First-principles data

At the LAK level, Li2RhGa in F-43m shows a density of states within about 0.4 eV of the Fermi level of 0.303 states/eV per atom.
According to DFT-HSE06, hexagonal Sc4P3Te in P6_3/mmc has a density of states within about 0.4 eV of the Fermi level of 0.208 states/eV per atom.
At the optB88-vdW level, Si substituting for Al (site 2 of 3) in Sr2AuAg3Al4 in C222 (1 in 12) shows a density of states within about 0.4 eV of the Fermi level of 0.448 states/eV per atom.
According to DFT-HSE06, a Ca substitutional on Sr in tetragonal SrPdSn3 in I4mm (site fraction 1/5) has a density of states within about 0.4 eV of the Fermi level of 0.269 states/eV per atom.
At the DFT-PBEsol level, a neutral vacant C site (site 4 of 4) in trigonal Nb3Mo3Al2C4 in P3m1 (48 atoms per supercell) shows a density of states within about 0.4 eV of the Fermi level of 0.490 states/eV per atom.
According to DFT-r2SCAN, tetragonal Sc3Co2Pd in P4/mmm has a density of states within about 0.4 eV of the Fermi level of 0.383 states/eV per atom, a spin polarisation near the Fermi level of 40.23 % and a largest spin moment on one atom of 1.251 μB.
According to MS-B86bl, a Nb substitutional on Ti in monoclinic TiAl3 in C2/m (site fraction 1/9) has a density of states within about 0.4 eV of the Fermi level of 0.511 states/eV per atom.
At the mBEEF level, tetragonal CaFe2SiP in I4mm shows a density of states within about 0.4 eV of the Fermi level of 0.692 states/eV per atom.
According to MS-PBEl, Cr5B2P in Fmmm has a density of states within about 0.4 eV of the Fermi level of 0.911 states/eV per atom.
At the DFT (LDA) level, a neutral Y interstitial in SrY2Al9 in R-3m (48-atom cell) shows a density of states within about 0.4 eV of the Fermi level of 0.490 states/eV per atom.
At the DFT (LDA) level, a neutral Li interstitial defect in trigonal Ta2Sn3Se10 in P-3m1 (45 atoms per supercell) shows a density of states within about 0.4 eV of the Fermi level of 0.349 states/eV per atom.
According to optB88-vdW, an As substitutional on N in anti-NiAs-type NbN (site fraction 1/18) has a density of states within about 0.4 eV of the Fermi level of 0.247 states/eV per atom.